Ba4AsSBr2 (P2/m), (10-1)-oriented surface by r2SCAN+rVV10 -> surface energy 0.5 J/m²
K2BeSe2 (Ibam) by DD-r2SCANH with spin-orbit coupling -> calculated band gap 4.7 eV
Zr4CoN2 (Cmcm), (001) surface by r2SCAN meta-GGA -> surface energy 2.3 J/m²
ThCr2Si2-type PrNi2As2 by r2SCAN, from the optical spectrum -> plasma energy of the free electrons 4.45 eV
MgSc2O4 (Cmce) by HSE06 with spin-orbit coupling where it matters, at 300 K -> density-of-states mass of the holes in HSE06 3.80 mₑ
Ce5Nb2O12 (C2/m), (11-1)-oriented surface by r2SCAN meta-GGA -> surface energy 1.0 J/m²
SrZnB2O5 (C2) by PBE0, of the electrons alone, at long wavelengths -> birefringence 0.112, refractive index 1.654
MnCr(PO4)2 (P2_1/m) by r2SCAN, with a whole hole -> cross-section at the first peak of the O K edge with a whole hole 0.380 Mb, first peak of the O K edge with a whole hole 532.74 eV, first inflection of the O K edge with a whole hole 530.9 eV, tallest peak of the O K edge with a whole hole 537.1 eV
Zr2Ga (I4/mcm), (211)-oriented surface by r2SCAN meta-GGA -> work function 4.0 eV
RaGa2O4 (P63) by r2SCAN meta-GGA -> bulk modulus 81 GPa
Al2Si2O7 (C2/c) by r2SCAN meta-GGA -> static dielectric constant 6
Cu2Al2Te3S (C2) by a model fitted to full electron-phonon transport (PBEsol, on bands fitted to HSE06's, with spin-orbit coupling) -> peak power factor with holes 13 μW/(cm K²)
SmPd2Pt3 (P6/mmm) by r2SCAN meta-GGA -> volume 18 Å³ per atom
Y3InS6 (Pnnm) by r2SCAN meta-GGA -> formation energy -2.0 eV per atom
Ba3La4O9 (R3) by PBE0 -> calculated least direct gap 5.12 eV, calculated band gap with spin-orbit coupling 5.07 eV, density 5.87 g/cm³, energy above competing phases 46 meV/atom
Ca3CdO4 (Cmmm) by r2SCAN0, of the electrons alone, at long wavelengths -> birefringence 0.012, refractive index 1.872
AlB2 (aluminum diboride) (P6/mmm), wavelength: 250, thickness: 10 by PBEsol, from the optical spectrum -> plasma energy of the free electrons 9.06 eV
TbBi (terbium bismuthide) (Fm-3m) by r2SCAN+rVV10 (remark: 4f moments left out) -> magnetic moment 0.0 μB per atom
Ho2Mg (I4/mmm) by r2SCAN+rVV10, for the best-conducting or the mean polarisation (remark: above a zero of ε1 at 1.66 eV that is too damped to count) -> energy of the lowest plasmon for the best-conducting or the mean polarisation 12.15 eV
Cu2SnTe2S (Imm2) by r2SCAN meta-GGA -> spin polarisation of the current, negative for the minority spin 0.00 %
P2Se3 (diphosphorus triselenide) (P2_1/c) by HSE06+D3 -> volume 23 Å³ per atom
Sc3ZnC (Imma) by r2SCAN meta-GGA -> phonon-limited resistivity at 300 K along the best direction in r2SCAN, with any correction for spin-orbit coupling 139.00 μΩ cm
SrNi2(AsO4)2 (R-3) by r2SCAN+DMFT at 600 K with no U on the anions, paramagnetic, at long wavelengths -> long-wave refractive index by DMFT 1.894
Hf3PdC (Cmcm) by r2SCAN meta-GGA -> formation energy -0.8 eV per atom